Simulation summary

Calculations on a free-standing (111) film of 8 cation layers cut from monoclinic (P21/c) HfO2 (with 4 × (O replaced by 2 F) on each face per 49 Å² cell) with r2SCAN+rVV10 (remark: not checked against measurements) yield a percentage change from bulk in the separation of cation layers 1 and 2 (labelled from the surface inwards, mean of upper and lower faces) of 2.8 %, a percentage change from bulk in the separation of cation layers 2 and 3 (labelled from the surface inwards, mean of upper and lower faces) of 0.0 %, a percentage change from bulk in the separation of cation layers 3 and 4 (labelled from the surface inwards, mean of upper and lower faces) of 0.0 % and a percentage change from bulk in the separation of cation layers 4 and 5 (labelled from the surface inwards, mean of upper and lower faces) of 0.0 %.